HSE06 on r²SCAN geometries predicts that a Zn atom (bonded to 3 O; to 4 O without the defect; 2.60 Å from the defect) at interstitial H (charge -1; as a hydroxyl; nearest metals Ga at 2.3 Å, Zn at 2.6 Å, Ga at 2.7 Å, Ga at 3.0 Å and In at 3.6 Å) in low-density amorphous InGaZnO4 (5.24 g/cm³) (remark: such values missed their lab check; a learned potential made the glass; metals trap two of the electrons, and in HSE06 such forms are almost never as stable as charge +1) has a C_Q (e²qQ/h) of ⁶⁷Zn of 25.4 MHz.